Relaxed structures from a DFT study of these cases:
- solid Zr(C16H25NSi)(NMe2)2 (C16H25NSi has SMILES CC(C)(C)[N-][Si](C)(C)[c-]1cc2c(c1)C1CCC2C1); molecular crystal, an ordered model of a disordered crystal
- gaseous Zr(C16H25NSi)(NMe2)2 (C16H25NSi has SMILES CC(C)(C)[N-][Si](C)(C)[c-]1cc2c(c1)C1CCC2C1); an ordered model of a disordered crystal

They can include metastable forms, forms that only their symmetry keeps from distorting, and reference structures, such as a clean host or a free molecule. Many lattices were held, and may come from another functional.

The crystal (ZrSiC20H37N3), relaxed in rev-vdW-DF2 with the lattice free:
{"group": "Pbca", "cell": {"a": 10.464, "b": 15.025, "c": 28.505}, "sites": [["C", "8c", 0.0066, 0.2284, 0.7847], ["C", "8c", 0.0074, 0.1649, 0.51], ["C", "8c", 0.0127, 0.1608, 0.9681], ["C", "8c", 0.018, 0.7495, 0.4604], ["C", "8c", 0.0375, 0.2395, 0.9413], ["C", "8c", 0.0482, 0.6886, 0.0393], ["C", "8c", 0.0511, 0.6291, 0.3459], ["C", "8c", 0.0528, 0.0248, 0.2104], ["C", "8c", 0.071, 0.5441, 0.3166], ["C", "8c", 0.0867, 0.6857, 0.4958], ["C", "8c", 0.1028, 0.0956, 0.9553], ["C", "8c", 0.1424, 0.6223, 0.8316], ["C", "8c", 0.1447, 0.2236, 0.9122], ["C", "8c", 0.156, 0.0357, 0.3991], ["C", "8c", 0.1581, 0.7197, 0.1633], ["C", "8c", 0.1655, 0.7452, 0.0242], ["C", "8c", 0.1794, 0.5583, 0.2811], ["C", "8c", 0.183, 0.0705, 0.6269], ["C", "8c", 0.1839, 0.1327, 0.9191], ["C", "8c", 0.2066, 0.0129, 0.0676], ["H", "8c", 0.0257, 0.6862, 0.3234], ["H", "8c", 0.0266, 0.1187, 0.1286], ["H", "8c", 0.0433, 0.5363, 0.7315], ["H", "8c", 0.045, 0.6076, 0.9754], ["H", "8c", 0.0565, 0.7346, 0.7465], ["H", "8c", 0.061, 0.2081, 0.2876], ["H", "8c", 0.0624, 0.6526, 0.8511], ["H", "8c", 0.0669, 0.6309, 0.0618], ["H", "8c", 0.0699, 0.2195, 0.0537], ["H", "8c", 0.0744, 0.0075, 0.4187], ["H", "8c", 0.0754, 0.1745, 0.7779], ["H", "8c", 0.0757, 0.0804, 0.2342], ["H", "8c", 0.0823, 0.736, 0.9308], ["H", "8c", 0.1014, 0.5792, 0.8042], ["H", "8c", 0.1076, 0.0268, 0.9675], ["H", "8c", 0.1093, 0.1471, 0.508], ["H", "8c", 0.1097, 0.0953, 0.6018], ["H", "8c", 0.1118, 0.6531, 0.1606], ["H", "8c", 0.114, 0.0245, 0.0502], ["H", "8c", 0.1166, 0.0814, 0.3725], ["H", "8c", 0.1339, 0.0163, 0.1861], ["H", "8c", 0.1384, 0.6464, 0.3655], ["H", "8c", 0.1406, 0.6314, 0.4792], ["H", "8c", 0.1438, 0.0086, 0.6428], ["H", "8c", 0.1567, 0.6134, 0.2569], ["H", "8c", 0.1848, 0.2314, 0.3861], ["H", "8c", 0.193, 0.1199, 0.6552], ["H", "8c", 0.1951, 0.0023, 0.7601], ["H", "8c", 0.1953, 0.6763, 0.8139], ["H", "8c", 0.2091, 0.7318, 0.1299], ["H", "8c", 0.2133, 0.0754, 0.4239], ["H", "8c", 0.2165, 0.724, 0.5539], ["H", "8c", 0.2229, 0.0058, 0.54], ["H", "8c", 0.2302, 0.0751, 0.299], ["H", "8c", 0.2322, 0.7149, 0.1911], ["H", "8c", 0.2331, 0.7076, 0.0021], ["H", "8c", 0.2383, 0.0777, 0.0824], ["N", "8c", 0.0665, 0.7101, 0.6732], ["N", "8c", 0.1017, 0.0309, 0.8482], ["N", "8c", 0.1953, 0.5544, 0.6039], ["Si", "8c", 0.2499, 0.0582, 0.8722], ["Zr", "8c", 0.0261, 0.6206, 0.62]]}

A free molecule (20 C, 37 H, 3 N, 1 Si and 1 Zr atoms), relaxed in rev-vdW-DF2:
62
pbc="F F F"
H -2.829 1.249 0.583
H -3.053 1.254 2.354
H -3.825 -0.015 1.366
H -0.92 -1.69 2.916
H -2.702 -1.748 2.737
H -1.942 -0.466 3.719
H 2.954 -1.123 1.02
H 2.9 -2.684 0.145
H 2.764 -2.658 1.924
H -0.714 -3.16 0.722
H 0.55 -3.858 1.762
H 0.743 -3.887 -0.017
H 0.395 0.608 3.135
H 1.719 1.386 4.036
H 2.073 0.02 2.942
H -0.301 2.828 2.179
H 0.886 3.886 1.37
H 0.996 3.611 3.129
H 3.42 2.791 2.849
H 3.308 3.091 1.099
H 3.782 1.476 1.696
H -4.245 -1.407 -3.637
H -2.999 -0.192 -4.005
H -1.435 -1.98 -4.416
H -2.715 -3.154 -4.027
H -2.58 -2.277 -0.286
H -3.638 -2.941 -1.585
H -3.909 -0.27 -1.429
H -1.067 -3.478 -2.165
H 4.207 1.886 -0.995
H 3.559 1.491 -2.605
H 3.636 0.238 -1.339
H 1.567 3.769 -2.442
H 2.106 4.255 -0.818
H 0.386 3.911 -1.116
H -1.396 1.988 -1.44
H 1.473 -1.237 -2.234
N -1.718 -0.224 1.615
N 1.036 -1.977 0.896
N 1.277 1.265 0.638
C -2.904 0.6 1.469
C -1.822 -1.071 2.794
C 2.476 -2.113 1
C 0.379 -3.272 0.834
C 1.451 0.918 3.075
C 0.757 3.136 2.163
C 3.128 2.341 1.887
C -3.215 -1.09 -3.41
C -2.2 -2.247 -3.673
C -2.806 -2.253 -1.364
C -3.067 -0.812 -1.879
C -1.567 -2.506 -2.268
C 1.653 1.907 1.915
C 3.436 1.305 -1.525
C 1.412 3.597 -1.364
C -0.988 1.001 -1.664
C 0.534 -0.7 -2.09
C -1.691 -0.217 -1.718
C -0.755 -1.269 -1.968
C 0.418 0.715 -1.848
Si 1.698 1.776 -0.976
Zr -0.075 -0.325 0.33
